DFT results

the loss of one H atom from adsorbed RuHF4 to the Ru(0001) surface, leaving RuF4* and H* was studied in harmonic transition-state theory on optB88-vdW//rev-vdW-DF2 (remark: the same calculation in rev-vdW-DF2 missed its lab check on barriers; further bonds break past the saddle), where its decadic logarithm of the forward rate coefficient in s⁻¹ at 200 °C equals 11.9, its decadic logarithm of the forward rate coefficient in s⁻¹ at 300 °C equals 12.2, its decadic logarithm of the forward rate coefficient in s⁻¹ at 400 °C equals 12.4 and its log10(k_rev/s⁻¹) at 300 °C, per site at unit coverages equals 8.1.
CHCHO* dissociation into HCO* and CH* on Mo(321) was studied in harmonic transition-state theory on optB88-vdW//rev-vdW-DF2 (remark: the same calculation in rev-vdW-DF2 missed its lab check on barriers), where its decadic logarithm of the forward rate coefficient in s⁻¹ at 200 °C equals 3.6, its decadic logarithm of the forward rate coefficient in s⁻¹ at 300 °C equals 5.2, its decadic logarithm of the forward rate coefficient in s⁻¹ at 400 °C equals 6.4 and its log10(k_rev/s⁻¹) at 300 °C, per site at unit coverages equals 3.8.